{"formula": "bare Mo(110)", "case": "reaction C4H9S* + H2 → BuSH + H* at a full inhibitor layer of butanethiol (bound by BuSH → C4H9S* + ½ H2; 5.9 per nm²), 1.54 nm² cell, gas at 10 Pa", "xc": "transition-state theory on rev-vdW-DF2//r2SCAN+rVV10", "remark": "r2SCAN+rVV10 missed its lab check on layers' densities and losses; a higher saddle may lie on the way; an upper limit; the loss may only thin the layer", "lg(r_net / s⁻¹) per site, competing pathways excluded, T = 150 °C": -12.5, "lg(r_net / s⁻¹) per site, competing pathways excluded, T = 250 °C": -8.5, "lg(r_net / s⁻¹) per site, competing pathways excluded, T = 350 °C": -5.8, "lg(r_net / s⁻¹) per site, competing pathways excluded, T = 450 °C": -3.9}
{"formula": "OH-terminated disordered RuO2 layer on Ru(0001) at 3.8 OH/nm², modelling native ruthenium oxide", "case": "reaction O-H* + hexyne → O-(hexyne·H)* (hexyne = 3-hexyne), 10 Pa gas pressure, 1.57 nm² cell", "xc": "transition-state theory on rev-vdW-DF2//r2SCAN+rVV10", "remark": "this method missed its lab check on sticking probabilities; a structure isn't fully relaxed; its electronic state is in doubt; one patch of a glass that a learned potential made; other bonds change too; the path was followed in a higher electronic state; the product can fall back, so it assumes a further step that takes 1 s; with estimated vibrations", "lg(r_net / s⁻¹) per site, competing pathways excluded, T = 150 °C": -6.3, "lg(r_net / s⁻¹) per site, competing pathways excluded, T = 250 °C": -5.3, "lg(r_net / s⁻¹) per site, competing pathways excluded, T = 350 °C": -4.7, "lg(r_net / s⁻¹) per site, competing pathways excluded, T = 450 °C": -5.8}
{"formula": "OH-terminated wz-CoO(0001), 5.7 bridge-bonded OH per nm², a model for cobalt's native oxide", "case": "reaction O-H* + HfCl4 → O-HfCl3* + HCl at a full inhibitor layer of butylphosphonic acid (bound by BuPO3H2 → PC4H10O3* + H*; 2.8 per nm²), less one molecule per cell,, 10 Pa gas pressure, 1.40 nm² cell", "xc": "transition-state theory on HSE06-D3(BJ)//r2SCAN+rVV10", "remark": "not checked against measurements; a surface atom is drawn up, over an unknown barrier; from a constrained structure, not a true saddle; the separated products may be too high; with estimated vibrations", "lg(r_net / s⁻¹) per site, competing pathways excluded, T = 150 °C": -8.8, "lg(r_net / s⁻¹) per site, competing pathways excluded, T = 250 °C": -4.6, "lg(r_net / s⁻¹) per site, competing pathways excluded, T = 350 °C": -1.8}
{"formula": "bare amorphous Al2O3 substrate", "case": "reaction Ru(tmm)(CO)3 → Ru(tmm)(CO)2* + CO (Ru(tmm)(CO)3 = tricarbonyl(trimethylenemethane)ruthenium) at a full inhibitor layer of (dimethylamino)trimethylsilane (bound by SiMe3(NMe2) → SiC4H12N* + CH3*; 0.9 per nm²), 10 Pa gas pressure, 1.11 nm² cell", "xc": "transition-state theory on r2SCAN+rVV10", "remark": "not checked against measurements; an unconfirmed saddle; one patch of a glass that a learned potential made; the separated products may be too high; with estimated vibrations", "lg(r_net / s⁻¹) per site, competing pathways excluded, T = 150 °C": -10.4, "lg(r_net / s⁻¹) per site, competing pathways excluded, T = 250 °C": -8.6, "lg(r_net / s⁻¹) per site, competing pathways excluded, T = 350 °C": -7.3}
{"formula": "a-HfO2 (6.7 OH/nm²)", "case": "reaction O-H* + HfCl4 → O-HfCl3* + HCl at a full inhibitor layer of hexafluoroacetylacetone (enol) (bound by Hhfac + OH* → C5HO2F6* + H2O; 2.5 per nm²), less one molecule per cell,, 10 Pa gas pressure, 1.19 nm² cell", "xc": "transition-state theory on rev-vdW-DF2//r2SCAN+rVV10", "remark": "not checked against measurements; one patch of a glass that a learned potential made; the reference layer relaxed to a lower form; with estimated vibrations", "lg(r_net / s⁻¹) per site, competing pathways excluded, T = 150 °C": 4.1, "lg(r_net / s⁻¹) per site, competing pathways excluded, T = 250 °C": 3.8, "lg(r_net / s⁻¹) per site, competing pathways excluded, T = 350 °C": 3.4}
{"formula": "bare Cu(111)", "case": "reaction RuO4 → RuO3* + O* at a full inhibitor layer of 1-octanethiol (bound by OctSH → C8H17S* + ½ H2; 6.1 per nm²), less one molecule per cell,, 1.48 nm² cell, gas at 10 Pa", "xc": "transition-state theory on r2SCAN+rVV10", "remark": "not checked against measurements; an unconfirmed saddle; its electronic state is in doubt; the product can fall back, so it assumes a further step that takes 1 s; with estimated vibrations", "lg(r_net / s⁻¹) per site, competing pathways excluded, T = 150 °C": -6.5, "lg(r_net / s⁻¹) per site, competing pathways excluded, T = 250 °C": -5.1, "lg(r_net / s⁻¹) per site, competing pathways excluded, T = 350 °C": -4.2}
{"formula": "a-SiO2 (4.1 OH/nm²)", "case": "reaction O-[C3H9Si]* + Si(NCO)4 → O-Si(NCO)3* + [C3H9Si]NCO at a full inhibitor layer of (dimethylamino)trimethylsilane (bound by SiMe3(NMe2) + H* → SiC3H9* + C2H7N; 2.8 per nm²), 10 Pa gas pressure, 1.45 nm² cell", "xc": "transition-state theory on rev-vdW-DF2//r2SCAN+rVV10", "remark": "not checked against measurements; an unconfirmed saddle; one patch of a glass that a learned potential made; the separated products may be too high; the slab has a lower form; with estimated vibrations", "lg(r_net / s⁻¹) per site, competing pathways excluded, T = 150 °C": -25.9, "lg(r_net / s⁻¹) per site, competing pathways excluded, T = 250 °C": -21.7, "lg(r_net / s⁻¹) per site, competing pathways excluded, T = 350 °C": -18.8}
{"formula": "amorphous MoO3 with 4.1 OH per nm² (a model of molybdenum's native oxide)", "case": "reaction O-H* + Ru(cymene)(chd) → O-Ru(chd)(cymene·H)* (Ru(cymene)(chd) = (1,3-cyclohexadiene)(p-cymene)ruthenium), 1.46 nm² cell, gas at 10 Pa", "xc": "transition-state theory on r2SCAN+rVV10", "remark": "this method missed its lab check on sticking probabilities; a lower path may exist; a spin crossing wasn't calculated; a structure isn't fully relaxed; its electronic state is in doubt; one patch of a glass that a learned potential made; the product can fall back, so it assumes a further step that takes 1 s; with estimated vibrations", "lg(r_net / s⁻¹) per site, competing pathways excluded, T = 150 °C": -12.5, "lg(r_net / s⁻¹) per site, competing pathways excluded, T = 250 °C": -10.2, "lg(r_net / s⁻¹) per site, competing pathways excluded, T = 350 °C": -9.1, "lg(r_net / s⁻¹) per site, competing pathways excluded, T = 450 °C": -9.7}
{"formula": "fluorine-terminated TiN(111) with fluorine on every site that the next nitrogen layer would occupy", "case": "reaction F* + Hf(NMe2)4 → NMe2* + HfF(NMe2)3 (Hf(NMe2)4 = tetrakis(dimethylamido)hafnium), 10 Pa gas pressure, 0.93 nm² cell", "xc": "transition-state theory on optB88-vdW//r2SCAN+rVV10", "remark": "r2SCAN+rVV10 missed its lab check on sticking probabilities; crowded by its periodic images; the product isn't quite the equation's; the saddle may be that of another motion", "lg(r_net / s⁻¹) per site, competing pathways excluded, T = 150 °C": -15.9, "lg(r_net / s⁻¹) per site, competing pathways excluded, T = 250 °C": -13.9, "lg(r_net / s⁻¹) per site, competing pathways excluded, T = 350 °C": -12.5, "lg(r_net / s⁻¹) per site, competing pathways excluded, T = 450 °C": -11.5}
{"formula": "clean (0001) surface of cobalt", "case": "reaction Hf(NMe2)4 → C8H23HfN4* + H* (by C-H scission; Hf(NMe2)4 = tetrakis(dimethylamido)hafnium) at a full inhibitor layer of butanal (bound by butanal → C4H7O* + ½ H2; 6.1 per nm²), less one molecule per cell,, 10 Pa gas pressure, 1.47 nm² cell", "xc": "transition-state theory on rev-vdW-DF2//r2SCAN+rVV10", "remark": "not checked against measurements; a product has no bond to the surface, and might desorb; an unconfirmed saddle; assumes that the H is carried off; the inhibitors move aside, over an unknown barrier; the reference layer relaxed to a lower form; with estimated vibrations", "lg(r_net / s⁻¹) per site, competing pathways excluded, T = 150 °C": -21.7, "lg(r_net / s⁻¹) per site, competing pathways excluded, T = 250 °C": -18.6, "lg(r_net / s⁻¹) per site, competing pathways excluded, T = 350 °C": -16.4}
{"formula": "hydroxylated rutile SnO2(110), with 4.7 terminal OH and 4.7 bridging OH per nm²", "case": "reaction O-[C3H9Si]* + Ru(EtCp)2 → O-Ru(EtCp)* + [C3H9Si]EtCp (Ru(EtCp)2 = bis(ethylcyclopentadienyl)ruthenium) at a full inhibitor layer of (dimethylamino)trimethylsilane (bound by SiMe3(NMe2) + H* → SiC3H9* + C2H7N; 2.3 per nm²), less one molecule per cell,, 10 Pa gas pressure, 1.29 nm² cell", "xc": "transition-state theory on optB88-vdW//r2SCAN+rVV10", "remark": "not checked against measurements; a higher saddle may lie on the way; a product has no bond to the surface, and might desorb; from a constrained structure, not a true saddle; may be too low, as electrons probably enter the slab's coarsely sampled conduction band; other bonds change too; sensitive to the slab's thickness; the true top may be higher; with estimated vibrations", "lg(r_net / s⁻¹) per site, competing pathways excluded, T = 150 °C": -42.0, "lg(r_net / s⁻¹) per site, competing pathways excluded, T = 250 °C": -32.9, "lg(r_net / s⁻¹) per site, competing pathways excluded, T = 350 °C": -27.1}
{"formula": "clean (110) surface of tungsten", "case": "reaction [C4H9S]* + HfCp(OMe)3 → OMe* + [C4H9S]Hf(C5H5)(OMe)2 (HfCp(OMe)3 = (cyclopentadienyl)trimethoxohafnium) at a full inhibitor layer of butanethiol (bound by BuSH → C4H9S* + ½ H2; 6.1 per nm²), less one molecule per cell,, 10 Pa gas pressure, 1.48 nm² cell", "xc": "transition-state theory on r2SCAN+rVV10", "remark": "not checked against measurements; from a constrained structure, not a true saddle; the final products' energy is unknown; the reference layer relaxed to a lower form; with estimated vibrations", "lg(r_net / s⁻¹) per site, competing pathways excluded, T = 150 °C": -39.1, "lg(r_net / s⁻¹) per site, competing pathways excluded, T = 250 °C": -33.1, "lg(r_net / s⁻¹) per site, competing pathways excluded, T = 350 °C": -28.9}
{"formula": "amorphous Si3N4 surface with 4.3 NH2 nm⁻² and 4.3 NH nm⁻²", "case": "reaction N-H* + HfCp(NMe2)3 → N-Hf(NMe2)3* + CpH (HfCp(NMe2)3 = (cyclopentadienyl)tris(dimethylamido)hafnium), 10 Pa gas pressure, 1.16 nm² cell", "xc": "transition-state theory on r2SCAN+rVV10", "remark": "this method missed its lab check on sticking probabilities; a lower, reacted state exists; crowded by its periodic images; its edge-sharing tetrahedra may be unusually reactive; one patch of a glass that a learned potential made; the slab has a lower form; with estimated vibrations", "lg(r_net / s⁻¹) per site, competing pathways excluded, T = 150 °C": -7.3, "lg(r_net / s⁻¹) per site, competing pathways excluded, T = 250 °C": -6.8, "lg(r_net / s⁻¹) per site, competing pathways excluded, T = 350 °C": -6.4, "lg(r_net / s⁻¹) per site, competing pathways excluded, T = 450 °C": -6.0}
{"formula": "bare Ru(0001)", "case": "reaction Hf(NMe2)4 → Hf(NMe2)3* + NMe2* (Hf(NMe2)4 = tetrakis(dimethylamido)hafnium) at a full inhibitor layer of 1-hexene (bound by BuCHCH2 → C6H11* + ½ H2; 4.4 per nm²), less one molecule per cell,, 1.57 nm² cell, gas at 10 Pa", "xc": "transition-state theory on optB88-vdW//r2SCAN+rVV10", "remark": "not checked against measurements; a structure isn't fully relaxed; from a constrained structure, not a true saddle; the final products' energy is unknown; the inhibitors move aside, over an unknown barrier; with estimated vibrations", "lg(r_net / s⁻¹) per site, competing pathways excluded, T = 150 °C": -25.1, "lg(r_net / s⁻¹) per site, competing pathways excluded, T = 250 °C": -21.4, "lg(r_net / s⁻¹) per site, competing pathways excluded, T = 350 °C": -19.0}
{"formula": "bare cubic-phase TaN(100) with a distortion", "case": "reaction BuSH → SBu* + H* (by S-H scission, with the H going to the surface's N; BuSH = butanethiol), 10 Pa gas pressure, 1.54 nm² cell", "xc": "transition-state theory on optB88-vdW//r2SCAN+rVV10", "remark": "r2SCAN+rVV10 missed its lab check on sticking probabilities; a structure isn't fully relaxed; its electronic state is in doubt; the ideal slab's distortion is peculiar to this cell; the product can fall back, so it assumes a further step that takes 1 s; with estimated vibrations", "lg(r_net / s⁻¹) per site, competing pathways excluded, T = 150 °C": -0.5, "lg(r_net / s⁻¹) per site, competing pathways excluded, T = 250 °C": -2.1, "lg(r_net / s⁻¹) per site, competing pathways excluded, T = 350 °C": -4.0, "lg(r_net / s⁻¹) per site, competing pathways excluded, T = 450 °C": -5.4}
{"formula": "Si(110) covered by a monolayer of hydrogen (one atom bound to each uppermost Si)", "case": "reaction Ru(dmbd)(CO)3 → Ru(dmbd)(CO)2* + CO (Ru(dmbd)(CO)3 = tricarbonyl(2,3-dimethylbutadiene)ruthenium), 10 Pa gas pressure, 1.25 nm² cell", "xc": "transition-state theory on rev-vdW-DF2//r2SCAN+rVV10", "remark": "this method missed its lab check on sticking probabilities", "lg(r_net / s⁻¹) per site, competing pathways excluded, T = 150 °C": -15.0, "lg(r_net / s⁻¹) per site, competing pathways excluded, T = 250 °C": -12.2, "lg(r_net / s⁻¹) per site, competing pathways excluded, T = 350 °C": -10.3, "lg(r_net / s⁻¹) per site, competing pathways excluded, T = 450 °C": -8.9}